HISS predicts that Cr6SnSi in Pm-3, No. 200 has a D(E) averaged from about 0.4 eV below to about 0.4 eV above EF of 0.484 states/eV per atom and a ΔE_mix vs. Pm-3n Cr3Si and Pm-3n Cr3Sn of 10.10 meV atom⁻¹.